DFT results

Q: What does r²SCAN give for Zr6CN2(0001) [P-31m, #162]?
A: The H adsorption energy (r2SCAN) is -1.44 eV.

Task: estimate the r²SCAN result for RuPt3 [P4/nmm, #129].
Answer: H adsorption energy (r2SCAN) -0.70 eV and r2SCAN adsorption energy of H relative to that of S 1.97 eV

Task: estimate the r²SCAN result for YNiCu [Pmma, #51].
Answer: H adsorption energy (r2SCAN) -0.736 eV

Q: What does r²SCAN give for CuNi9O10(120) [P-1, #2]?
A: The H adsorption energy (r2SCAN) is 0.01 eV.

Task: estimate the r²SCAN result for BaCuAs(10-12) [P6_3/mmc, #194].
Answer: H adsorption energy (r2SCAN) -0.52 eV, Cl adsorption energy (r2SCAN) -2.43 eV and r2SCAN adsorption energy of H relative to that of Cl 1.91 eV

Q: What does r²SCAN give for FeCoP(210) [Pnma, #62]?
A: The H adsorption energy (r2SCAN) is -0.65 eV, the N adsorption energy (r2SCAN) is -0.05 eV and the r2SCAN adsorption energy of H relative to that of N is -0.60 eV.

Q: What does r²SCAN give for K4BaNb5O15(100) [C2/m, #12]?
A: The H adsorption energy (r2SCAN) is 0.23 eV.

Task: estimate the r²SCAN result for Cu8AlSi2(0001) [P-3m1, #164] (slab: large).
Answer: H adsorption energy (r2SCAN) 0.35 eV, r²SCAN adsorption energy of CH3 1.06 eV and r2SCAN adsorption energy of H relative to that of CH3 -0.71 eV